amorphous InGaZnO4, Ga atom (bonded to 4 O; 3.26 Å from the defect) at an O vacancy holding two H (charge +2; as one H on metal and a hydroxyl; the missing O was bonded to 3 In and 1 Zn; nearest metals In at 1.8 Å, Zn at 2.0 Å, In at 2.4 Å, In at 2.6 Å and Ga at 3.5 Å) / r²SCAN (remark: not checked against measurements; a learned potential made the glass; includes a lasting rearrangement of the glass; without the cell's charged background, about 0.2 eV higher per unit of positive charge; with the core hole its sign may differ) / initial-state Ga 1s binding-energy shift (relative to its element's mean in the defect-free film): 0.28 eV / initial-state Ga 1s binding-energy shift (relative to the same atom without the defect): -0.10 eV